Calculations on MgH2 (Pn-3m) with diffusion Monte Carlo on cohesion (with LDA's fixed nodes, against r²SCAN) yield a cohesive energy correction ΔE_coh from diffusion quantum Monte Carlo of -0.02 eV atom⁻¹. With r²SCAN, we obtain for K2Ti2Sb2O (I4/mmm) a crystallographic density Dx of 4.27 g/cc, an energy relative to the most stable decomposition products of 12 meV atom⁻¹, a cohesive energy of 3.95 eV atom⁻¹ and a N(EF) of 0.15 per eV per atom. With r²SCAN+U, we obtain for K4ScCr2F12 (Cm) a net magnetic moment μ of 0.0 μB/atom. Calculations on trirutile LiV2F6 with r²SCAN+U yield a crystallographic density Dx of 3.66 g/cc, an energy relative to the most stable decomposition products of -21 meV atom⁻¹ and a N(EF) of 0.25 per eV per atom. With r²SCAN+U, we obtain for Cs13Fe4O17 (I4) a cell volume per atom of 23 Å^3/atom. With r²SCAN, we obtain for Li5Ni2N3 (C2/m) a formation enthalpy of -0.3 eV atom⁻¹. Calculations on Cs2CrI3Br (Fmm2) with r²SCAN+U yield a net magnetic moment μ of 0.0 μB/atom. Calculations on SiH3Cl (Cmc2_1) with r²SCAN+rVV10 yield a calculated band gap Eg of 5.9 eV.